When the gas-phase dissociative electron attachment e⁻ + SH(OiPr) → S(OiPr) + H⁻ is calculated with ωB97M-V//ωB97X-D3(BJ) (remark: not checked against measurements), the thermochemical threshold energy at 0 K is 2.45 eV.
We ran r2SCAN-D4//ωB97X-D3(BJ) on the gas-phase dissociative ionization e⁻ + MnI(CO)5 → MnI(CO)4⁺ + CO + 2 e⁻ (remark: not checked against measurements; a ground state's spin is unsure) and found that its thermochemical threshold energy at 0 K is 10.67 eV.
When the Ru(CO)4⁺ + H2O + 2e⁻ channel in electron ionization of gas-phase Ru(CO)4(OH2) is calculated with B2GP-PLYP-D3(BJ)//ωB97X-D3(BJ) (remark: not checked against measurements), the thermochemical threshold energy at 0 K is 8.05 eV.
When F⁻ formation from gaseous GeF4(OH2) by electron-induced ion-pair dissociation, leaving GeF3(OH2)⁺ is calculated with r2SCAN-D4//ωB97X-D3(BJ) (remark: not checked against measurements), the thermochemical threshold energy at 0 K is 9.66 eV.
We ran PBE0-D3(BJ)//ωB97X-D3(BJ) on the gas-phase dissociative electron attachment e⁻ + FeCp(SiH3)(CO)2 → Fe(SiH3)(CO)2⁻ + Cp (remark: not checked against measurements; the double hybrid and the other functionals disagree) and found that its thermochemical threshold energy at 0 K is 2.05 eV.
We ran B2GP-PLYP-D3(BJ)//ωB97X-D3(BJ) on electron-impact production of I⁺ from gaseous SrI with neutral Sr and 2 free electrons in the final state (remark: not checked against measurements; the neutral has a lower form) and found that its thermochemical threshold energy at 0 K is 13.33 eV.
We ran B2GP-PLYP-D3(BJ)//ωB97X-D3(BJ) on the gas-phase dissociative ionization e⁻ + TiMeF → TiMe + F⁺ + 2 e⁻ (remark: not checked against measurements) and found that its thermochemical threshold energy at 0 K is 23.79 eV.
We ran PBE0-D3(BJ)//ωB97X-D3(BJ) on the gas-phase dissociative ionization e⁻ + ZrO(OH)2 → ZrO(OH) + OH⁺ + 2 e⁻ (remark: not checked against measurements) and found that its thermochemical threshold energy at 0 K is 18.04 eV.
We ran r2SCAN-D4//ωB97X-D3(BJ) on the H-loss channel forming InCl2⁻ in DEA to gaseous InHCl2 (remark: not checked against measurements) and found that its thermochemical threshold energy at 0 K is -0.47 eV.
We ran r2SCAN-D4//ωB97X-D3(BJ) on the gas-phase dissociative electron attachment e⁻ + PCl2(OiPr) → PCl(OiPr)⁻ + Cl (remark: not checked against measurements) and found that its thermochemical threshold energy at 0 K is 2.61 eV.
When dissociative ionization of gas-phase GeF4 by electron impact to give GeF3⁺ + F + 2e⁻ is calculated with ωB97M-V//ωB97X-D3(BJ) (remark: not checked against measurements), the thermochemical threshold energy at 0 K is 15.32 eV.
When the gas-phase dissociative ionization e⁻ + SiH3(OEt) → SiH3 + OEt⁺ (rearranged) + 2 e⁻ is calculated with PBE0-D3(BJ)//ωB97X-D3(BJ) (remark: not checked against measurements), the thermochemical threshold energy at 0 K is 10.79 eV.
When electron-impact ion-pair formation from gas-phase Pt(CO)2(OH2) producing Pt(CO)(OH2)⁻ and CO⁺ is calculated with r2SCAN-D4//ωB97X-D3(BJ) (remark: not checked against measurements), the thermochemical threshold energy at 0 K is 14.41 eV.
We ran ωB97M-V//ωB97X-D3(BJ) on dissociative ionization of gas-phase AsClBr by electron impact to give AsBr⁺ + Cl + 2e⁻ (remark: not checked against measurements) and found that its thermochemical threshold energy at 0 K is 11.84 eV.
We ran ωB97M-V//ωB97X-D3(BJ) on the process CrOBr2(g) + e⁻ → CrOBr(g) + Br⁺(g) + 2e⁻ (remark: not checked against measurements) and found that its thermochemical threshold energy at 0 K is 14.55 eV.
When the gas-phase dissociative electron attachment e⁻ + CuCp(NCMe) → CuCp⁻ + MeCN (NCMe: acetonitrile) is calculated with B2GP-PLYP-D3(BJ)//ωB97X-D3(BJ) (remark: not checked against measurements; a structure keeps a stray imaginary mode), the thermochemical threshold energy at 0 K is 0.84 eV.
When the gas-phase dissociative ionization e⁻ + Zn(allyl)Me → ZnMe⁺ + allyl + 2 e⁻ is calculated with B2GP-PLYP-D3(BJ)//ωB97X-D3(BJ) (remark: not checked against measurements), the thermochemical threshold energy at 0 K is 9.67 eV.
When the gas-phase electron-impact dissociative ionization PbOCl2 + e⁻ → PbOCl⁺ (rearranged) + Cl + 2e⁻ is calculated with PBE0-D3(BJ)//ωB97X-D3(BJ) (remark: not checked against measurements), the thermochemical threshold energy at 0 K is 10.00 eV.
When dissociative ionization of gas-phase MoF2Cl4 by electron impact to give MoFCl4⁺ + F + 2e⁻ is calculated with r2SCAN-D4//ωB97X-D3(BJ) (remark: not checked against measurements), the thermochemical threshold energy at 0 K is 12.35 eV.
When the gas-phase ion-pair formation e⁻ + SeMe(iPr) → Se(iPr)⁻ + CH3⁺ + e⁻ is calculated with ωB97M-V//ωB97X-D3(BJ) (remark: not checked against measurements), the thermochemical threshold energy at 0 K is 10.55 eV.
We ran r2SCAN-D4//ωB97X-D3(BJ) on gas-phase dissociative attachment (e + Mg(CF3)Cl → CF3 + MgCl⁻) (remark: not checked against measurements) and found that its thermochemical threshold energy at 0 K is 1.10 eV.
When the gas-phase ion-pair formation e⁻ + IrO2(OH)2 → IrO2(OH)⁺ + OH⁻ + e⁻ is calculated with r2SCAN-D4//ωB97X-D3(BJ) (remark: not checked against measurements), the thermochemical threshold energy at 0 K is 10.32 eV.
We ran r2SCAN-D4//ωB97X-D3(BJ) on the I-loss channel forming Mg(NH2)⁻ in DEA to gaseous MgI(NH2) (remark: not checked against measurements) and found that its thermochemical threshold energy at 0 K is 2.55 eV.
When the gas-phase dissociative electron attachment e⁻ + YCl3(NHMe2) → YCl2(NHMe2)⁻ + Cl is calculated with r2SCAN-D4//ωB97X-D3(BJ) (remark: not checked against measurements), the thermochemical threshold energy at 0 K is 5.19 eV.
When dissociative ionization of gas-phase SiClBr by electron impact to give SiBr⁺ + Cl + 2e⁻ is calculated with CCSD(T)//ωB97X-D3(BJ) (remark: not checked against measurements), the thermochemical threshold energy at 0 K is 11.61 eV.
When the gas-phase dissociative electron attachment e⁻ + SiH2(OMe) → SiH2⁻ + OCH3 is calculated with CCSD(T)//ωB97X-D3(BJ) (remark: not checked against measurements), the thermochemical threshold energy at 0 K is 2.65 eV.
We ran PBE0-D3(BJ)//ωB97X-D3(BJ) on the gas-phase dissociative electron attachment e⁻ + SiMe2(OiPr) → SiMe2 + OiPr⁻ (remark: not checked against measurements) and found that its thermochemical threshold energy at 0 K is 2.20 eV.
When the gas-phase dissociative ionization e⁻ + AlH2(SiMe3) → AlH(SiMe3) + H⁺ + 2 e⁻ is calculated with r2SCAN-D4//ωB97X-D3(BJ) (remark: not checked against measurements), the thermochemical threshold energy at 0 K is 16.91 eV.
When the process SiH2F2(g) + e⁻ → SiHF2(g) + H⁺(g) + 2e⁻ is calculated with r2SCAN-D4//ωB97X-D3(BJ) (remark: not checked against measurements), the thermochemical threshold energy at 0 K is 17.48 eV.
When the gas-phase dissociative electron attachment e⁻ + GaF → Ga⁻ + F is calculated with r2SCAN-D4//ωB97X-D3(BJ) (remark: not checked against measurements; an atom's spin-orbit lowering may be too small), the thermochemical threshold energy at 0 K is 5.57 eV.
We ran ωB97M-V//ωB97X-D3(BJ) on the gas-phase dissociative ionization e⁻ + SiMeBr2 → SiMeBr⁺ + Br + 2 e⁻ (remark: not checked against measurements) and found that its thermochemical threshold energy at 0 K is 10.95 eV.
We ran PBE0-D3(BJ)//ωB97X-D3(BJ) on the gas-phase dissociative electron attachment e⁻ + Cu(OiPr) → Cu + OiPr⁻ (remark: not checked against measurements) and found that its thermochemical threshold energy at 0 K is 0.78 eV.